Computed values

RPBE//rev-vdW-DF2 predicts that Ta(N(CH3)2)4 adsorbed on the Si-terminated TaSi2(10-12) surface (remark: the same calculation in rev-vdW-DF2 missed its lab check) has a formation energy (reference phases: Ta(s), CH4(g), NH3(g), H2(g)) of 9.21 eV.

optB88-vdW//rev-vdW-DF2 gives Mo(N(CH3)2)3(NH2) adsorbed on Mo/N-terminated β-Mo2N(001) (remark: the same calculation in rev-vdW-DF2 missed its lab check) a formation energy (reference phases: Mo(s), CH4(g), NH3(g), H2(g)) of 1.78 eV.

optB88-vdW//rev-vdW-DF2 predicts that CCHC adsorbed on Rh(111) precovered with 7.9 O per nm² (1.01 nm² cell) (remark: the same calculation in rev-vdW-DF2 missed its lab check on clean surfaces; the layer rearranges into a higher form than its reference, and a lower one may exist; the search may have missed a lower arrangement of the layer) has an energy of formation from CH4(g) and H2(g) of 5.80 eV and an adsorption energy penalty vs. the clean surface (positive = weaker binding) of 1.80 eV.

r²SCAN gives F on O's site in amorphous In-Ga-Zn oxide (In:Ga:Zn = 3:2:1) (at an O site originally bonded to Ga at 1.89 Å, Zn at 1.94 Å, In at 2.18 Å, In at 2.49 Å, Fermi level at the conduction band minimum, against ½F2 and ½O2) (remark: a learned potential made the glass; not checked against measurements; one site in one model) an E_f (q = +1) of -0.96 eV.